Calculated properties

compound & symmetry & system & theory & result \\
\hline
hexagonal MoCu₅ & P-62m & - & SevenNet-l3i5 (machine-learned potential) & second-order elastic constant C44 35.50 GPa; polycrystalline Poisson's ratio ν (Hill average) 0.386; polycrystalline P-wave velocity 4.961 km/s; transverse sound velocity v_t of the polycrystalline aggregate 2.138 km/s; elastic-constant Debye temperature T_D 309.3 K \\
triclinic Sc₂Al₃SiGe & P-1 & under biaxial strain of +3% in the (001) plane & HSE03 & calculated energy band gap 0.00 eV \\